First-principles data

TiBaS4 [C2/c], Nb incorporated on the Ti sublattice (NbTi), 1 in 8 | optPBE-vdW | M_tot per cell: 1.003 Bohr magnetons | largest local spin magnetic moment μ_spin: 0.494 Bohr magnetons
arsenic telluride (As2Te3), Cl incorporated on the Te sublattice (ClTe) (3-fold site) in a sheet, 8.33% Cl | optPBE-vdW (remark: doubtful: the moment doesn't fit the electron count, so bands are partly filled on this k-mesh) | M_tot per cell: 0.555 Bohr magnetons | largest local spin magnetic moment μ_spin: 0.038 Bohr magnetons
Li3SbNi2O6 [C2/m], neutral vacancy on the Ni sublattice (VNi), 36-atom cell | TASK | M_tot per cell: 7.987 Bohr magnetons | largest local spin magnetic moment μ_spin: 1.634 Bohr magnetons
potassium hexafluoropalladate(IV) (K2PdF6) [P-3m1], Ag incorporated on the Pd sublattice (AgPd), 1 in 6 | r2SCAN+rVV10 | M_tot per cell: 1 Bohr magnetons | largest local spin magnetic moment μ_spin: 0.466 Bohr magnetons
In2Al4P5Sb [P3m1], neutral Al interstitial, 36-atom cell | HSE (remark: doubtful) | M_tot per cell: 0.500 Bohr magnetons | largest local spin magnetic moment μ_spin: 0.090 Bohr magnetons
rhombohedral indium oxide, P incorporated on the O sublattice (PO), 1 in 18 | GGA-PBEsol | M_tot per cell: 1.062 Bohr magnetons | largest local spin magnetic moment μ_spin: 0.478 Bohr magnetons
Li2BaTiO4 [I-42m], neutral Ti vacancy, 32-atom cell | r²SCAN (remark: doubtful) | M_tot per cell: 4 Bohr magnetons | largest local spin magnetic moment μ_spin: 0.719 Bohr magnetons
L12 Al3Pu, neutral Al self-interstitial (Al_i), 32-atom cell | HSE | M_tot per cell: 0.000 Bohr magnetons